Simulation summary

crystal, space group, case, method, remark, surface energy [J/m2]
LuBiB2O6, "R-3, no. 148", (10-14) slab, r²SCAN, -, 0.6
BiK3O4, "P-1, no. 2", (001) slab, r²SCAN, -, 0.4
LiBiGe3Te5, R3m, (10-17) surface, r2SCAN+rVV10, -, 0.4
IrTa4, "I4/m, no. 87", (110) slab, r²SCAN, -, 2.9
Pb2PtO4, Pbam, (100) surface, r2SCAN+rVV10, -, 0.6
SnNi4Sc, "F-43m, no. 216", "(110) slab, spin-restricted", r²SCAN, -, 1.8
perovskite VYO3, "Pnma, no. 62", (201) slab, r2SCAN+U+rVV10, -, 1.9
RhHo3O6, "R-3, no. 148", (21-31) slab, r²SCAN, may be polar, 1.5
rhombohedral Al4C3, R-3m, (0001) surface, r2SCAN+rVV10, -, 1.4
Zn3Mo3N, "Fd-3m, no. 227", (211) slab, PBEsol, -, 2.3
B35 FeGe, -, (0001) slab, r²SCAN, -, 1.1
SnGe3Te4, R3m, (10-14) surface, r2SCAN+rVV10, -, 0.3